DFT results

When lead telluride (PbTe2) (Pnnm) is calculated with BEEF-vdW, the calculated min. direct gap is 0.396 eV.
When the (100) surface plane of gold indium antimonide (Au3InSb2) (I4/mmm) (7.9 Å thin film) is calculated with DFT (LDA), the E_vac − E_F is 4.7 eV.
When the (100) surface plane of La-Bi compound La3Bi7 (Cmmm) (9.7 Å thin film) is calculated with DFT-PBEsol, the E_vac − E_F is 4.0 eV.
When the (010) surface plane of Ta-Sn compound Ta5Sn (Cmmm) (20.5 Å thin film) is calculated with DFT-r2SCAN, the surface formation energy is 3.1 J/m^2.
We ran DFT-HSE06 on zinc-blende GaN and found that its median ħω of optical transitions is 9.469 eV.
We ran DFT-PBEsol on the point defect Al(Zr)× (15-fold site) in zirconium aluminum sulfide (Zr3AlS) (Cmcm) (30-atom supercell, referenced to the pure elements) and found that its defect formation energy is 1.8 eV.
When the (11-20) surface plane of rubidium nickel bromide (RbNiBr3) (P6_3/mmc) (14.5 Å thin film) is calculated with DFT-PBEsol (remark: not the ground state), the net magnetic moment μ is 0.4 μ_B/atom.
We ran DFT-r2SCAN on the (110) surface plane of Ca-Mg-Al compound Ca3Mg2Al (P4/mmm) (5.4 Å thin film) and found that its near-Fermi-level density of states (DOS, window half-width ≈ 0.2 eV) is 0.969 states/eV per atom.
When the point defect C(i)× in zirconium tantalum sulfide (Zr3TaS8) (R-3m) (24-atom supercell, referenced to the pure elements) is calculated with r2SCAN+D3(BJ), the defect formation energy is 2.3 eV.
We ran DFT-HSE06 on the point defect H(i)× in Y2Pt4Ge3Si (P-4m2) (30-atom supercell) and found that its near-Fermi-level density of states (DOS, window half-width ≈ 0.4 eV) is 0.301 states/eV per atom.
We ran DFT-r2SCAN on Sb substituting for Se in a sheet of InGaSeTe (1 in 9) and found that its unit-cell parameter a is 4.036 angstrom, its vertical height h between the lowest and highest atoms is 5.706 angstrom, its avg. dopant–NN distance (3 neighbors) is 2.659 angstrom and its change in the in-plane area per atom is -1.413 %.
We ran DFT-r2SCAN on BaMg2As2O8 (R-3) and found that its unit-cell parameter a is 5.005 angstrom and its c-axis lattice parameter is 23.40 angstrom.
We ran optB86b-vdW on a thin film exposing the (10-10) face of Y-Rh-Ga-Sn compound Y3RhGa3Sn2 (ca. 12 Å thick, in the ordered crystal's own setting, outermost Sn sites occupied by Pb) and found that its near-Fermi-level density of states (DOS, window half-width ≈ 0.2 eV) is 0.570 states/eV per atom.
We ran DFT-HSE06 on vanadium niobium oxide (VNbO4) (P2/c) and found that its largest single-site spin moment (m_max) is 1.646 Bohr magnetons.
When the point defect Sr(Zr) (6-fold site) in Zr3AlC2 MAX phase (1 out of 18) is calculated with DFT-PBEsol, the substitution energy is 5.4 eV.
When zirconium sulfide (Zr5S2) (C2/c) is calculated with BEEF-vdW (remark: doubtful: it includes the strain energy of another functional's geometry), the formation energy is -0.9 eV/atom.
We ran DFT-r2SCAN on the point defect Vac(Al)× (12-fold site) in hafnium chromium aluminum carbide (Hf3CrAl2C2) (P3m1) (32-atom supercell, referenced to the pure elements) and found that its defect formation energy is 3.0 eV.
When hafnium molybdenum platinum silicide (Hf2MoPtSi2) (Pmc2_1) is calculated with DFT-r2SCAN, the unit-cell parameter a is 3.785 angstrom, the b is 7.742 angstrom, the c-axis lattice parameter is 6.693 angstrom, the crystal density is 11.92 g/cm3, the nearest-neighbor distance averaged over all atoms is 2.559 angstrom and the min. internuclear distance is 2.456 angstrom.
We ran SevenNet-l3i5 (machine-learned potential) on the point defect Vac(Ge)× (site 2 of 2) in GeSi5 (R3) (supercell of 48 atoms, under silicon-rich conditions) and found that its defect formation energy is 2.4 eV.
When a thin film exposing the (11-20) face of Pt-Ni compound Pt7Ni2 (~7 Å thick ({211} of the parent cubic lattice), outermost Pt replaced by Ir) is calculated with DFT-PBEsol, the net magnetic moment μ is 0.2 μ_B/atom.
When the point defect Vac(Nb)× in niobium copper selenide (NbCuSe2) (P6_3mc) (32-atom supercell) is calculated with MS1, the near-Fermi-level density of states (DOS, window half-width ≈ 0.4 eV) is 0.254 states/eV per atom.
When the (11-20) surface plane of Sc-Au-In compound ScAuIn (P-6m2) (11.6 Å thin film) is calculated with DFT-PBEsol, the surface formation energy is 1.3 J/m^2.
When the point defect Li(i)× in InHS (P-1) (24-atom supercell, referenced to the pure elements) is calculated with PBEsol+D3 (remark: doubtful: it includes the strain energy of another functional's geometry), the defect formation energy is -0.8 eV.
We ran DFT-r2SCAN on the (10-10) surface plane of Mo-Co compound MoCo5 (P-62m) (15.1 Å thin film) (remark: doubtful) and found that its E_vac − E_F is 4.5 eV.